Computed values

DFT (LDA) run on HfZrGe2O8 (I-4) finished: hole mass (harmonic mean over directions) = 2.901 m_e
DFT-PBE run on Ba2O6SnTi (#225) (remark: doubtful) finished: hole mass (harmonic mean over directions) = 1.167 m_e
DFT-PBEsol run on Al3AsGaSb3 (#6) finished: hole mass (harmonic mean over directions) = 0.178 m_e, shear modulus (Hill average) = 30.65 GPa, Young's modulus (Hill average) = 77.95 GPa, highest zone-centre vibration of the computed cell = 332.0 cm⁻¹, energy of mixing from GaAl3Sb4 and GaAl3As4 in the Pm structure = 19.59 meV/atom, Poisson's ratio (Hill average) = 0.272
DFT (LDA) run on S6Sn2Zr (#12), 2D sheet, 1 layer finished: hole mass (harmonic mean over directions) = 0.312 m_e
DFT-r2SCAN run on CdMgO3Zn (#1) finished: hole mass (harmonic mean over directions) = 0.848 m_e, energy of mixing from CdZn2O3 and CdMg2O3 in the R3 structure = -2.228 meV/atom
DFT-r2SCAN run on rorisite (CaFCl) (P4/nmm) (remark: doubtful) finished: hole mass (harmonic mean over directions) = 5.534 m_e
r2SCAN+rVV10 run on GeBiSbTe4 (R3m) (remark: doubtful: the gap is so narrow that the bands may be inverted) finished: hole mass (harmonic mean over directions) = 0.350 m_e
DFT-r2SCAN run on AlGaLu6O12 (#148) finished: hole mass (harmonic mean over directions) = 2.051 m_e, shear modulus (Hill average) = 76.90 GPa, Young's modulus (Hill average) = 201.3 GPa, elastic constant C11 = 301.9 GPa, elastic constant C12 = 110.2 GPa, elastic constant C13 = 131.7 GPa
PBE+D3 run on IPZn2 (#160) finished: hole mass (harmonic mean over directions) = 0.231 m_e
DFT-PBEsol run on LaYTaNbO8 (C2) finished: hole mass (harmonic mean over directions) = 1.814 m_e, energy of mixing from LaYNb2O8 and LaYTa2O8 in the C2 structure = 0.697 meV/atom
DFT-PBE run on Cd4Cl12K3Rb (#229) (remark: doubtful) finished: hole mass (harmonic mean over directions) = 0.708 m_e
DFT (LDA) run on MoO6W (#6), 2D sheet, 1 layer finished: hole mass (harmonic mean over directions) = 1.198 m_e
DFT-r2SCAN run on AlGaIn2O6 (#8) (remark: doubtful) finished: hole mass (harmonic mean over directions) = 0.999 m_e
DFT-PBEsol run on AuBr2IRb (#2) (remark: doubtful: the gap is so narrow that the bands may be inverted) finished: hole mass (harmonic mean over directions) = 0.172 m_e
DFT-PBEsol run on Cd2MgO6Zn3 (#8) finished: hole mass (harmonic mean over directions) = 0.348 m_e
PBE+D3 run on S3Sb4Te3 (#8) finished: hole mass (harmonic mean over directions) = 0.253 m_e
DFT-PBEsol run on Ag2BrCl2Cs (#11) (remark: doubtful) finished: hole mass (harmonic mean over directions) = 1.789 m_e
DFT-PBE run on GaInSTe (#5) finished: hole mass (harmonic mean over directions) = 0.422 m_e
DFT-PBEsol run on Ca3O14SnTa4 (#166) finished: hole mass (harmonic mean over directions) = 2.466 m_e
rev-vdW-DF2 run on SSeW (#8), 2D sheet, 2 layers finished: hole mass (harmonic mean over directions) = 1.214 m_e
DFT (LDA) run on P-AuBr, 2D sheet, 4 layers (remark: doubtful) finished: hole mass (harmonic mean over directions) = 0.693 m_e
DFT-PBEsol run on TiGeSi2O8 (C2) (remark: doubtful) finished: hole mass (harmonic mean over directions) = 2.451 m_e
DFT-PBEsol run on In2SSe (#31) finished: hole mass (harmonic mean over directions) = 0.617 m_e
DFT-r2SCAN run on C3LiN3Na2O3 (#8) finished: hole mass (harmonic mean over directions) = 2.467 m_e